Q: What does transition-state theory on optB88-vdW//r²SCAN+rVV10 give for Mo(CO)6 adsorbed on a full inhibitor layer of butyl(dimethylamino)dimethylsilane (bound by SiMe2(nBu)(NMe2) → SiC8H20N* + ½ H2; 2.0 per nm²) on clean W(110) (1.48 nm² periodic slab, gas held at 10 Pa) (remark: not checked against measurements; it binds more strongly between the inhibitors; with estimated vibrations)?
A: The log10(θ) at adsorption-desorption equilibrium for the intact molecule, 250 °C, reactions ignored is -6.3.

Q: What does RPBE give for S on the Ti sublattice at the (131) twin in C54 TiSi$_2$ (solute loading 1.37 atoms nm⁻², a the shortest axis, c the longest) (remark: not checked against measurements)?
A: The minimum E$_{seg}$ with respect to an equivalent bulk TiSi$_2$ site (negative if bound) is -0.80 eV.